Simulation summary

Within HSE06, K2Pd3Se4 (Fmmm, no. 69) is found to have a computed least direct gap of 1.70 eV and a computed band gap with spin-orbit coupling of 1.45 eV.
Ta13Sn2C12 (R-3m, no. 166) was studied in r2SCAN, where its volume equals 12.6 Å³ per atom.
Hf6TiN8 (Fm-3m) was studied in r2SCAN, where its formation energy equals -1.90 eV per atom.
CuBe2GaTe4 (I-4) was studied in DD-r²SCANH with spin-orbit coupling, where its computed band gap equals 1.45 eV.
Within r2SCAN, a (010)-oriented surface of HfW2B3 (Pnma, no. 62) is found to have a surface energy of 2.97 J/m².
Zr3TaN4 (R-3m, no. 166) was studied in r2SCAN, where its formation energy equals -1.71 eV per atom.
Within HSE06+D3, ThSn2S4 (I4/mmm, no. 139) is found to have a computed band gap of 0.42 eV.
CaLaPd6B (F-43m, no. 216) was studied in r2SCAN, where its formation energy equals -0.75 eV per atom.
Zr2GeIrTe2 (P-4m2, no. 115) was studied in PBEsol, where its bulk modulus equals 110 GPa.
Within r2SCAN, FeGaAl (I4mm, no. 107) is found to have a computed band gap of 0.00 eV.
pyrite-type cadmium peroxide was studied in r²SCANh, where its computed least direct gap equals 2.88 eV, its density equals 6.45 g/cm³ and its energy above competing phases equals 185 meV/atom.
Within r²SCAN+rVV10, Ga37As34 (P3) is found to have a volume of 22.7 Å³ per atom.
A (100)-oriented surface of Ge2SiP4 (I-42m, no. 121) was studied in r2SCAN, where its work function equals 5.20 eV.
Bi3Sb2Cl15 (Cc, no. 9) was studied in HSE06, where its computed band gap equals 3.67 eV.
A (10-12)-oriented surface of Ca3Si2Te6 (P-31c, no. 163) was studied in r2SCAN, where its surface energy equals 0.43 J/m².
Lu4Zr3O10SCl2 (Pm, no. 6) was studied in r²SCAN+rVV10, where its density equals 7.24 g/cm³, its energy above competing phases equals 24 meV/atom and its cohesive energy equals 7.13 eV/atom.
CuCd2AlTe4 (I-42m, no. 121) was studied in r2SCAN, where its bulk modulus equals 47 GPa.
Within r2SCAN, a (101)-oriented surface of orthorhombic triiron boride (Pnma, no. 62) is found to have a surface energy of 2.67 J/m².
Within r2SCAN, a (130)-oriented surface of Zr3GaN (Cmcm, no. 63) is found to have an adsorption energy of whole H2O in r2SCAN of -1.00 eV.
KSrMg2SnSi (P4/nmm, no. 129) was studied in r²SCAN+rVV10, where its formation energy equals -0.38 eV per atom.
Within r2SCAN, LiHf2ZrRu2Ir3Al2Si (P3m1) is found to have a shear modulus of 107 GPa and a Young's modulus of 273 GPa.
A (010)-oriented surface of Mo2COS (Cmcm, no. 63) was studied in r2SCAN, where its work function equals 4.87 eV.
Within r2SCAN, Zn19Hf3Zr16NbN40 (Cm, no. 8) is found to have a shear modulus of 84 GPa and a Young's modulus of 218 GPa.
Within r2SCAN, Al2(NH)(NH2)N (P21, no. 4) is found to have a net magnetic moment of 0.00 μB per atom.
Within r2SCAN, Pt3Ga2Si4 (C2/m) is found to have a density of 9.48 g/cm³, an energy above competing phases of -12 meV/atom, a cohesive energy of 5.15 eV/atom and a states at Fermi level of 0.20 per eV per atom.
Within r2SCAN, the (101) surface of Hf4MoGe3 (I4/mcm) is found to have a surface energy of 1.91 J/m².
Pd38Zn6As (Amm2, no. 38) was studied in r2SCAN, where its density equals 11.19 g/cm³, its energy above competing phases equals 38 meV/atom and its states at Fermi level equals 0.98 per eV per atom.
K2Ca(SO4)2 (R-3m, no. 166) was studied in HSE06, where its computed least direct gap equals 7.93 eV.
GdGa2 (P6/mmm) (elements: metals) was studied in r2SCAN (remark: another defect is cheaper), where its energy of the cheapest swap of two unlike atoms equals 4.24 eV.
The (100) surface of CaC2O4 (Pmna) was studied in r2SCAN, where its surface energy equals 0.27 J/m².
Sb3AsTe2 (P-3m1, no. 164) was studied in r²SCAN+D4, where its formation energy equals -0.04 eV per atom.
Ti2CBi2 (R-3m, no. 166) was studied in r2SCAN, where its computed band gap equals 0.00 eV.